DFT results

## first transition state in the aqueous cleavage of the Si-O bond of Si(OH)3-OSi(OH)3 (a cluster model of SiO2) by two HF, 3 further explicit waters, etchant at 1 mol/L, its parts already together, associative path; at this point: Si-F forms
B3LYP-D4/C-PCM results
Si(central)–O(leaving) bond length: 1.638 Å
magnitude of the unstable-mode frequency: 168 1/cm
Si···F distance for the bond being formed: 2.138 Å
forming bond–leaving group bond angle: 86 °

## N/Al$_3$Zr(111) (L1_2, 1 adatom/cell), 116 Å² surface supercell
r2SCAN + Boltzmann transport results
remark: this method missed its lab check on pure metals; a wider cell would probably scatter more
non-specularity 1 − p of electron scattering (0 if specular): 0.587
resistivity increase due to surface scattering times film thickness, per surface, for thick films: 10.31 μΩ cm nm
diffuse surface scattering cross section per defect: 11.0 Å²
excess ρ·t over the clean surface for a normalized defect density of 1 nm⁻²: 1.93 μΩ cm nm

## N substituting for one Si atom at a depth of 4.5 Å in Mo/Si-terminated tetragonal MoSi$_2$(110), N shifts off the site during geometry optimization
BEEF-vdW on rescaled rev-vdW-DF2 geometries results
remark: the same calculation in rev-vdW-DF2 missed its lab check on pure metals
substitution energy of N for Si (N referenced to gas-phase NH$_3$ minus 3/2 H$_2$, Si to solid Si): 4.14 eV

## CSi (space group P6$_3$mc, #186), struck Si lattice atom, 4H polytype, PKA on one of the inequivalent sites with 4 C nearest neighbors, 192-atom supercell at 0 K, recoil along [-0.2 -0.8 1 0.35], 54° from the direction to a bonded neighbor, impact parameter 0.7 Å with the Si atom 4.3 Å ahead, single trajectory at a PKA energy of 67.5 eV
RPBE on r2SCAN geometries results
remark: not checked against measurements
maximum potential energy along the trajectory relative to the perfect crystal: 51.56 eV

## InP, Pt$_{In}$ center, in the q = -1 charge state
r²SCAN results
remark: rough, as its electronic state depends on the k-points
d$_{NN}$(Pt–P): 2.34 Å
bond-stretching force constant k between Pt and its nearest P neighbor: 6.1 eV/Å²
platinum–phosphorus separation for the 2nd to 3rd closest neighbouring phosphorus atoms: 2.34 Å
radial force constant k$_r$ between Pt and each of the 2nd to 3rd closest neighbouring P atoms: 5.7 eV/Å²
interatomic distance r(Pt–P) to the 4th closest P atom: 2.36 Å
spring constant along the line from platinum to the 4th closest phosphorus atom: 5.1 eV/Å²

## H2S adsorbed on bare Ta(110), coverage 0.81 per nm², intact
r2SCAN+rVV10 results
remark: at best metastable, as a reacted form is lower in r2SCAN+rVV10
distortion energy of the surface on adsorption: 0.09 eV
adsorbate strain energy (distortion/interaction analysis): 0.02 eV
E$_{int}$ between the deformed adsorbate and surface: -1.48 eV
nonlocal correlation contribution to the adsorption energy (dispersion): -0.22 eV
ΔZPVE upon adsorption: 0.10 eV
maximum harmonic frequency of the adsorbate: 2450 1/cm

## gas-phase ligand-exchange reaction MoF$_6$ + AlI$_3$ → MoF$_5$I + AlFI$_2$
CCSD(T)//ωB97X-D3(BJ) results
remark: not checked against measurements
enthalpy of reaction at 298 K: -5.9 kJ mol⁻¹

## low-density amorphous structure of InGaZnO$_4$ at 5.24 grams per cubic centimetre, O atom (bonded to 3 In; 2.96 Å from the defect) at an O vacancy holding one H (charge -1; as H on metal; the missing O was bonded to 1 In and 2 Zn; nearest metals In at 1.7 Å, Zn at 1.8 Å, Zn at 1.9 Å, Zn at 2.5 Å and Zn at 3.2 Å)
LAK on r2SCAN geometries results
remark: such values missed their lab check; a learned potential made the glass; metals trap two of the electrons, and in HSE06 such forms are almost never as stable as charge +1
electric quadrupole coupling constant C_Q of the O-17 nucleus: 4.49 MHz

## the gas-phase dissociative ionization e⁻ + TaCl2Br3 → TaClBr3 + Cl⁺ + 2 e⁻
ωB97M-V//ωB97X-D3(BJ) results
remark: not checked against measurements
thermochemical onset at 0 K: 16.41 eV

## thermal ALD of Ir on Ir(111) using sequential pulses of Ir(C$_2$H$_4$)$_2$(acac), HI and H$_2$, doses: 10 Pa for 2 s then 100 Pa for 10 s then 100 Pa for 10 s, with 5 s purges, acac: acetylacetonate
a mean-field microkinetic model on optB88-vdW//rev-vdW-DF2 (worse than guessing on published processes) results
remark: this model missed its lab check; the model has no sink for the precursor's carbon, so any that stays limits growth; self-limited growth, with solid C favoured
net number of Ir atoms deposited per unit area per cycle at 200 °C: 1.9 atoms/nm²
net number of Ir atoms deposited per unit area per cycle at 300 °C: 2.1 atoms/nm²

## polar orthorhombic (Pca21) HfO2 with uncompensated vacancies on 6.25% of the O sites, stress-free, Hf32O60 cell
r2SCAN+rVV10 results
Z*(Hf), mean: 5.04 e
Z*(O), mean: -2.69 e

## reaction Ta(Cp)* → Ta* + (Cp)* on Al-terminated Al3Ta(110)
harmonic transition-state theory on RPBE//rev-vdW-DF2 results
log10(k$_f$/s⁻¹) at 200 °C: -15.4
log10(k$_f$/s⁻¹) at 300 °C: -10.4
log10(k$_f$/s⁻¹) at 400 °C: -6.9
base-10 logarithm of the per-site reverse rate constant in s⁻¹ at 300 °C and unit coverages: 8.1

## polar orthorhombic (Pca21) Hf0.5Zr0.5O2 with La on 6.25% of the cation sites and compensating vacancies on 1.56% of the O sites, (001) film at +3% biaxial strain, one quasi-random Hf15Zr15La2O63 cell, single domain, axis 1 the long one and 3 along the polarization as counted from fluorite
PBEsol results
remark: not checked against measurements
elastic constant C$_{44}$: 70 GPa
elastic constant C$_{55}$: 31 GPa
elastic constant C$_{66}$: 70 GPa

## Si, N$_{Si}$ center, charge state -1, off-center N, free-carrier scattering neglected, defect concentration 1×10²⁰ cm⁻³
PBEsol (partly with r2SCAN force constants) + T-matrix and Boltzmann transport results
remark: the same calculation in r2SCAN missed its lab check on dopants that give free carriers; from a small supercell, whose images affect the defect strongly; sensitive to a small gap between the defect's levels
mean inverse phonon lifetime at 1 THz from the defect mass difference alone: 0.0080 ns⁻¹
mean inverse phonon lifetime at 1.5 THz from the defect mass difference alone: 0.042 ns⁻¹
mean inverse phonon lifetime at 2 THz from the defect mass difference alone: 0.14 ns⁻¹
mean inverse phonon lifetime at 3 THz from the defect mass difference alone: 1.4 ns⁻¹
mean inverse phonon lifetime at 4 THz from the defect mass difference alone: 7.8 ns⁻¹
mean inverse phonon lifetime at 6 THz from the defect mass difference alone: 22 ns⁻¹

## W(110) (clean surface), reaction [C4H7O]* + Hf(MeCp)2Me(OMe) → Me* + [C4H7O]Hf(MeCp)2(OMe)* (Hf(MeCp)2Me(OMe) = methoxo(methyl)bis(methylcyclopentadienyl)hafnium) at a full inhibitor layer of butanal (bound by butanal → C4H7O* + ½ H2; 4.0 per nm²), surface cell area 1.48 nm²
r2SCAN+rVV10 results
remark: not checked against measurements; from a constrained structure, not a true saddle
apparent barrier (transition state vs. separated reactants): 1.71 eV
transition-state energy relative to the adsorbed state: 2.49 eV

## m-O$_2$Zr, B$_{i}$ center
HSE06 results
remark: a lower state may be missing; a further charge may be stable; this method missed its lab check
maximum stable charge state: 3 e
minimum stable charge state: -1 e

## amorphous TiO2 with 4.1 OH per nm², reaction O-H* + MoCl5 → O-MoCl4* + HCl, 1.46 nm² cell, gas at 10 Pa
transition-state theory on HSE06-D3(BJ)//r2SCAN+rVV10 results
remark: r2SCAN+rVV10 missed its lab check on sticking probabilities; includes a surface proton's move; one patch of a glass that a learned potential made; with estimated vibrations
activation energy for reaction out of the adsorbed state from the Arrhenius equation at 250 °C: 0.51 eV
base-10 logarithm of the unimolecular rate constant from the adsorbed state in s⁻¹ at 250 °C: 7.8

## substitutional F at the O site in a-InGaZnO with In:Ga:Zn = 5:1:3, O site originally coordinated by Ga (1.79 Å), Zn (1.88 Å) and In (2.10 Å), E$_F$ at the CBM, referenced to ½F$_2$ and ½O$_2$
HSE06 (relaxed in HSE06) results
remark: a learned potential made the glass; not checked against measurements; one site in one model; includes a lasting rearrangement of the glass
energy of formation for charge state -1: 0.90 eV

## ordered Hf$_{0.5}$Zr$_{0.5}$O$_2$ (space group Pc, #7), Al$_{Hf}$ center, polar orthorhombic phase, Hf and Zr in alternate (001) planes, charge -1, atom: Hf with 7 O at 2.01 to 2.29 Å, 3.7 Å from the defect
r2SCAN ΔSCF results
remark: such values missed their lab check, which had only other elements; the frozen core may make Hf's shifts 10 to 20% too large
Hf 4f BE shift vs. pristine crystal: -0.38 eV
initial-state Hf 4f binding-energy shift with respect to the pristine crystal: -0.39 eV
final-state term of the Hf 4f CLS (referenced to the defect-free bulk): 0.01 eV

## reaction 1/2 [NiCl2]2(g) + 1/2 Si3H8(g) → NiSi(s) + 1/2 SiCl4(g) + 2 H2(g)
RPBE//rev-vdW-DF2 results
remark: this method missed its lab check, putting depositions too far uphill
ZPE-uncorrected reaction energy (electronic energies only): -3.04 eV
Gibbs reaction energy at 200 °C, all gases at 1 bar each: -3.54 eV
Gibbs reaction energy at 300 °C, all gases at 1 bar each: -3.63 eV
Gibbs reaction energy at 400 °C, all gases at 1 bar each: -3.72 eV

## reaction Ru(C6H6)* → Ru(cyclo[CCHCHCHCHCH])* + H* on Ru(0001)
rev-vdW-DF2 results
C-H separation at the saddle point for the dissociating bond: 1.52 Å
ν$_{imag}$ of the transition state (magnitude, slab frozen): 780 1/cm
Q$_{ads}$^TS (Bader, net): -0.03 e
ΔZPE‡ (forward): -0.20 eV

## O-vacancy defect near the interface of an amorphous Al$_2$O$_3$ film on amorphous InGaZn$_4$O$_7$, layer: amorphous Al$_2$O$_3$, distance from interface 2: 5.1 Å, bonded atoms: 3 Al
HSE06 results
remark: one site in one model; one charge is only metastable; a lower structure may be missing; this method missed its lab check; includes rebonding
mass-weighted atomic displacement on charge capture or emission, ΔQ (+2/0): 10.7 amu^½ Å

## w-AlN:Lu with Lu at 8.33% of cation sites, (0001) monodomain film, in-plane biaxial strain -2%, a single quasi-random Al$_{44}$Lu$_4$N$_{48}$ configuration
r2SCAN+rVV10 results
remark: not checked against measurements
elastic constant C$_{11}$: 399 GPa
elastic constant C$_{12}$: 167 GPa
elastic constant C$_{13}$: 123 GPa
elastic constant C$_{33}$: 382 GPa
elastic constant C$_{44}$: 102 GPa

## aqueous oxidation of the Si-H bond of Si(NH2)3-H (a cluster model of hydrogen-rich nitride or polysilazane) by peracetic acid, stepwise oxidative pathway, 1 M etchant, 3 added explicit waters
PBE0-D3(BJ)/SMD//B3LYP-D4 results
remark: this method missed its lab check
ΔG(separated reactants → reactant complex) at 25 °C: 4.5 kJ mol⁻¹
ΔG(separated reactants → intermediate adduct) at 25 °C: -25.8 kJ mol⁻¹
Gibbs free energy of TS2 (H–O bond formation, Si–H and O–O bond cleavage) relative to the separated reactants at 25 °C: 10.9 kJ mol⁻¹
free energy of the product complex with respect to the isolated reactants at 25 °C: -516.1 kJ mol⁻¹

## gas-phase dissociative electron attachment e⁻ + Ta(NMe2) → Ta⁻ + NMe2
B2GP-PLYP-D3(BJ)//ωB97X-D3(BJ) results
remark: not checked against measurements; spin-contaminated; an atom's spin-orbit lowering may be too small
thermochemical onset at 0 K: 3.82 eV

## gaseous FeBr2(CO)2⁻, quartet, anion of: dibromodicarbonyliron
PBE0-D3(BJ)//ωB97X-D3(BJ) results
electronic energy difference E(doublet) − E(quartet): 0.42 eV

## second intermediate in the aqueous cleavage of the Si-O bond of Si(OH)3-OTi(OH)3 (a cluster model of a silicate of Ti) by HF, 3 further explicit waters, etchant at 1 mol/L, associative path; at this point: adduct
B3LYP-D4/C-PCM results
Si(central)–O(leaving) bond length: 1.885 Å
silicon–fluorine distance in the new bond: 1.706 Å
angle between the newly formed bond and the leaving-group bond: 177 °

## gaseous TaOI⁺, cation of: iodooxotantalum
ωB97M-V//ωB97X-D3(BJ) results
lowest-energy spin multiplicity: 2

## cleavage of the Si–N bond by H$_3$PO$_4$ in water for the Si(NH$_2$)$_3$-NHBH$_2$ cluster model of SiBN, plus 3 explicit H2O, etchant conc. 1 M, proceeding associatively
r2SCAN-D4/SMD//B3LYP-D4 results
remark: this method missed its lab check
free energy of the product complex with respect to the isolated reactants at 25 °C: -56.7 kJ mol⁻¹

## reactant complex of the gas-phase protolysis Rh(acac)3 + HCl → Rh(acac)2Cl + Hacac, singlet; Hacac: acetylacetone (enol), acac: acetylacetonate
ωB97M-V//ωB97X-D3(BJ) results
remark: not checked against measurements
relative enthalpy ΔH at 298 K (isolated reactants taken as zero): -34.6 kJ mol⁻¹

## oxygen vacancy (V_O) in amorphous indium gallium oxide with In:Ga = 2:1, 180-atom supercell, sample 3
r²SCAN results
remark: a learned potential made the glass; not checked against measurements; the RPA puts such levels lower in energy
+2/0 transition level depth below the conduction band edge, from the global-minimum site of each charge state: -0.49 eV

## Ga on the Al site at the 180° domain boundary on the (21-30) plane in wurtzite AlN, IDB*-type boundary kinked every 2½ cells, advancing by displacement of its kinks, defect in the 0 charge state, 123 Å² of wall per defect
HSE06 on r2SCAN+rVV10 geometries results
remark: not checked against measurements
barrier to the wall stepping through the defect in the more favourable direction: 1.486 eV
energy barrier for the domain wall to step through the defect in the harder direction: 1.487 eV
overall barrier to wall passage through the defect, lower-barrier direction: 1.610 eV
overall migration barrier of the domain wall past the defect in the harder direction: 1.611 eV
activation energy for motion of an equal area of pristine domain wall: 1.497 eV